Computed values

InGaZnO$_{4}$ in the amorphous state, O atom (neighbours Zn at 1.85 Å (which has 4 O), In at 2.01 Å (5 O), In at 2.08 Å (5 O)), defect-free, melt-quenched sample 4, broadened by 1 eV, energy scale aligned to the experimental peak of ZnO | r2SCAN with a full core hole (remark: such values missed their lab check; a learned potential made the glass) | photon energy at which the O K-edge absorption cross section first reaches 0.25 Mb: 531.55 eV | centroid energy of the O K-edge absorption spectrum between 528 and 548 eV: 538.83 eV | energy position of peak 1 of 3 in the O K-edge X-ray absorption near-edge structure: 534.5 eV | O K-edge XAS peak position (peak 2 of 3): 537.7 eV | energy position of peak 3 of 3 in the O K-edge absorption spectrum: 541.8 eV